## Ca₃Ni₂Cu₂As₄ (calcium nickel copper arsenide) (P3̄m1)
r²SCAN results
magnitude of C_Q(Cu): 46.6 MHz
highest NQR transition frequency for Cu: 23.3 MHz

## NaCrPo₂ (P3̄m1)
r2SCAN+rVV10 results
volume per atom: 28 Å³/atom

## CaNi₂As₂ (calcium nickel arsenide) (P3̄m1)
r²SCAN results
λ_dip (reflectance): 400 nm
R at the reflectance dip: 22 %

## Au2InBi2 (P63/mmc)
r2SCAN+rVV10 results
volume per atom: 26 Å³/atom